Calculated properties

With WC, we obtain for LaLu2Cu intermetallic [P4mm, No. 99] a calculated band-gap energy of 0.0 eV.

Calculations on KNO2 [Imm2, No. 44] with AM05 yield an E_form of -1.2 eV atom⁻¹. When KNO2 (rhombic) is measured, the formation enthalpy is -88.39 kcal/mol (298 K).

With DFT (PBEsol), we obtain for BaCaN12 [Pm] a Hill shear modulus of 10.99 GPa, a Hill-averaged Young's modulus of 30.10 GPa, a frequency of the highest optical mode at Γ in the computed cell of 2211 cm-1, a ν_VRH of 0.369, a longitudinal wave velocity of the polycrystalline aggregate of 4.304 km s⁻¹ and a vt (polycrystal) of 1.959 km s⁻¹.

Calculations on Mg2Hg4Se5S [Cm] (+0.75% biaxial strain in the (100) plane) with DFT (r2SCAN) yield a V/N of 28 Å3/atom.

Calculations on Ta2Mn3Si [R-3m] with WC yield a V/N of 13 Å3/atom.

With WC, we obtain for MgHg4Se4Te [I-4m2, No. 119] (+3.6% biaxial strain in the (001) plane) a V/N of 30 Å3/atom.

Calculations on copper fluoride (CuF3) [R-3c, No. 167] (+2.4% biaxial strain in the (10-10) plane) with DFT (PBEsol) (remark: without LO-TO splitting) yield a highest-frequency Γ mode without LO–TO splitting of 553 cm-1.

Calculations on YPtAuAg intermetallic [I-4m2, No. 119] (+0.5% uniaxial strain along [001]) with r2SCAN+rVV10 yield a density of states within about 0.2 eV of the Fermi energy of 0.385 states/eV per atom, a mean carrier speed at the Fermi energy of 5.633 10⁵ m/s, an E(ε) − E(0) of 0.122 meV atom⁻¹ and a uniaxial tensile stress (negative in compression) of 0.484 GPa.